Simulation summary

Lu2BiSbO8 (space group C2) | r²SCAN | volume per atom: 12.3 Å3/atom
LaCdSi (space group P6₃/mmc) | PET-OMat-S (machine-learned potential) | bulk modulus B: 61 GPa
Y2AlInCl8 (space group P-1) | rVV10 | formation energy from the elements: -1.94 eV atom⁻¹
NiGe2 (space group Pnnm) | GGA-PBEsol | bulk modulus B: 123 GPa
Be₂Mg₂Se₃Te (space group R3m) | HSE | formation energy from the elements: -0.92 eV atom⁻¹
SnPb₃STeSe₂ (space group Pmm2), +2% uniaxial strain along [100] | GGA-PBEsol | E(ε) − E(0): 1.718 meV/atom | uniaxial stress (tension positive): 0.942 GPa
MgZn₄SSe₄ (space group I4̄m2), +2% uniaxial strain along [001], other dimensions held | HSE | frequency of the lowest Γ-point optical mode (negative values denote imaginary frequencies): 50.11 1/cm
Ca₆Se₃O₂ (space group C2/m) | GGA-PBEsol (remark: without LO-TO splitting) | highest optical phonon frequency at Γ: 302 1/cm
B₂Sc₃N₅ (space group R3m) | GGA-PBEsol | formation energy from the elements: -0.88 eV atom⁻¹
CsKNaSb (space group P3̄m1) | vdW-DF3-opt2 | frequency of the lowest Γ-point optical mode (negative values denote imaginary frequencies): 36.18 1/cm
Ga₃AlAs₂Sb₂ (space group P3m1), -1% biaxial strain in the (11-20) plane | optPBE-vdW | volume per atom: 26.7 Å3/atom
HfTa2W3C6 (space group P4mm) | r²SCAN | volume per atom: 10.9 Å3/atom
TiCoAl₅ (space group P4/mmm) | HSE | formation energy from the elements: -0.40 eV atom⁻¹
Ta₂W₃Ge (space group R3̄m) | mBEEF | formation energy from the elements: -0.03 eV atom⁻¹
K₆F₄BrCl (space group C2/m) | GGA-PBEsol | bulk modulus B: 22 GPa
PdAg₃Zn₄ (space group P4/mmm) | GGA-PBEsol | volume per atom: 14.8 Å3/atom
LaPdPb (space group P6₃mc) | GGA-PBEsol | volume per atom: 24.5 Å3/atom
Ti₄Se₅ (space group I4/m) | GFN1-xTB (tight binding) | elastic stiffness constant C44: 3.84 GPa | Poisson's ratio from the Hill-averaged bulk and shear moduli: 0.394
Ag2AlGaS2Te2 (space group P1) | HSE | calculated bandgap energy: 1.98 eV
NaCl-type strontium oxide | DFT-LDA | shear modulus (VRH average): 64.41 GPa | VRH-averaged elastic modulus E: 160.3 GPa | elastic stiffness constant C11: 210.8 GPa | elastic stiffness constant C12: 51.17 GPa | elastic stiffness constant C44: 55.79 GPa; vs observed: shear modulus = 58.7 GPa, Young's modulus = 143 GPa (cubic, 293 K, polycrystal average from single-crystal data), C11 = 160.1 GPa (rock salt, single crystal), C12 = 45 GPa, C44 = 59.5 GPa (single crystal, 200 K)
ordered In₀.₇₅Al₀.₂₅Sb (space group Pm) | HSE | formation energy from the elements: -0.23 eV atom⁻¹
BaMgAg2Al2 (space group P-3m1) | PET-MAD-S 1.6 (machine-learned potential) | volume per atom: 23.9 Å3/atom
Ca6Se3TeS2 (space group C2/m) | r²SCAN | calculated bandgap energy: 2.37 eV
SrSn₂S₃ (space group I4/mmm) | GGA-PBEsol (remark: without LO-TO splitting) | highest optical phonon frequency at Γ: 228 1/cm